- F at an asymmetric GB (Σ75, misorientation angle 52.2°, planes (3 4̄ 0)/(2 1̄1 10)) in Mo (bcc), lowest-energy structure located, 5.37 solutes per nm²: GGA-PBEsol (remark: not checked against measurements; the solute changed the boundary's structure; a lower structure may exist) E_seg relative to the most stable site in bulk Mo, averaged per solute atom (negative if bound) -3.48 eV